First-principles data

crystal & space group & system & method & remark & ¹²¹Sb NQCC [MHz] & Voronoi atomic spin population ρ [electrons] \\
\hline
hexagonal La₂O₃ & P-3m1 & Sb(La), charge -1, spin 1/2, about Cs symmetry, nucleus: Sb with 3 O at 2.04 to 2.17 Å, part of the defect and with the most spin & PBEsol on HSE06 geometries & this charge is never the stable one & 490 & 0.413 \\
c-Si & - & Sb(Si)–Pt(Si), charge 0, spin 1/2, about Cs symmetry, nucleus: Sb with 3 Si at 2.52 to 2.53 Å and 1 Pt at 2.55 Å, part of the defect, 2.55 Å from the atom with the most spin & r2SCAN on HSE06 geometries & - & 308 & 0.010 \\
HfZrO₄ & Pc & Sb(Hf), polar orthorhombic phase, Hf and Zr in alternate (001) planes, charge 0, spin 1/2, about C1 symmetry, nucleus: Sb with 6 O at 2.02 to 2.33 Å, part of the defect and with the most spin & PBEsol on HSE06 geometries & this charge is never the stable one & -69.4 & 0.296 \\